Calculated properties

Compound, System, Functional, Mean in-plane Young's modulus of the sheet [N/m]
SnS2, 2D form, DFT (PBEsol), 70.22
InGaTe2, 2D form, PET-MAD-S 1.6 (machine-learned potential), 48.68
SbI3, 2D form, DFT-LDA, 16.46
Al3BN4, 2D form, SevenNet-0 (machine-learned potential), 119.4
Hf3SnSe2S6, 2D form, PET-OMat-S (machine-learned potential), 62.67
AlBN2, 2D form, SevenNet-l3i5 (machine-learned potential), 142.0
Ga6TeS2Se3, 2D form, PET-MAD-S 1.6 (machine-learned potential), 72.92
PbSnSeS, sheet, PET-MAD-S 1.6 (machine-learned potential), 44.14